First-principles data

An O atom (bonded to 1 Ga and 3 Zn at 1.89 to 2.00 Å) in InGaZnO4 in the amorphous state (melt-quench model no. 6, without defects) was studied in HSE06 on r2SCAN geometries (remark: such values missed their lab check; a learned potential made the glass; the sign means little, as η is near 1), where its NQCC C_Q for ¹⁷O equals 1.97 MHz.
Within LAK on r2SCAN geometries, an O atom (bonded to 3 Zn; to 4 Zn without the defect; 2.59 Å from the defect) at an O vacancy holding one H (charge +1; as H on metal; the missing O was bonded to 1 In, 1 Ga and 2 Zn; nearest metals Zn at 1.9 Å, Ga at 1.9 Å, In at 2.2 Å, Zn at 2.4 Å and In at 3.4 Å) in amorphous oxide with a metal composition of In:Ga:Zn = 1:1:2 (remark: such values missed their lab check; a learned potential made the glass) is found to have a NQCC C_Q for ¹⁷O of 2.74 MHz.
An O atom (bonded to 3 In; 2.74 Å from the defect) at an O vacancy holding one H (charge +1; as H on metal; the missing O was bonded to 3 In; nearest metals In at 2.0 Å, In at 2.3 Å, In at 2.4 Å, In at 3.1 Å and In at 3.6 Å) in amorphous In-Ga-Zn oxide (In:Ga:Zn = 10:1:1) was studied in LAK on r2SCAN geometries (remark: such values missed their lab check; a learned potential made the glass), where its NQCC C_Q for ¹⁷O equals 5.21 MHz.
An O atom (bonded to 3 In and 1 Zn at 1.96 to 2.27 Å) in amorphous oxide with a metal composition of In:Ga:Zn = 2:1:1 (melt-quench model no. 7, without defects) was studied in r²SCAN (remark: such values missed their lab check; a learned potential made the glass), where its NQCC C_Q for ¹⁷O equals 2.11 MHz and its η (EFG) equals 0.50.
Within r2SCAN with semicore states, an O atom (bonded to 3 Ga at 1.83 to 1.89 Å) in amorphous gallium-zinc oxide (2:1 Ga:Zn) (melt-quench model no. 2, without defects) (remark: such values missed their lab check; a learned potential made the glass) is found to have a NQCC C_Q for ¹⁷O of 5.19 MHz.
An O atom (bonded to 2 In and 2 Zn at 1.97 to 2.21 Å) in amorphous oxide with a metal composition of In:Ga:Zn = 1:2:1 (melt-quench model no. 4, without defects) was studied in HSE06 on r2SCAN geometries (remark: such values missed their lab check; a learned potential made the glass), where its NQCC C_Q for ¹⁷O equals 2.97 MHz.
An O atom (bonded to 2 In and 1 Ga; 3.70 Å from the defect) at an O vacancy holding one H (charge +1; as H on metal; the missing O was bonded to 2 In and 2 Zn; nearest metals In at 2.0 Å, Zn at 2.2 Å, In at 2.3 Å, Zn at 2.6 Å and In at 3.4 Å) in amorphous oxide with a metal composition of In:Ga:Zn = 4:2:3 was studied in r²SCAN (remark: such values missed their lab check; a learned potential made the glass), where its NQCC C_Q for ¹⁷O equals -3.76 MHz and its η (EFG) equals 0.87.
An O atom (bonded to 2 In and 2 Ga; 3.50 Å from the defect) at an O vacancy holding one H (charge +1; as H on metal; the missing O was bonded to 3 In and 1 Ga; nearest metals Ga at 1.8 Å, In at 2.3 Å, In at 2.4 Å, Ga at 3.2 Å and In at 3.3 Å) in amorphous indium-gallium oxide (1:1 In:Ga) was studied in LAK on r2SCAN geometries (remark: such values missed their lab check; a learned potential made the glass), where its NQCC C_Q for ¹⁷O equals 3.80 MHz.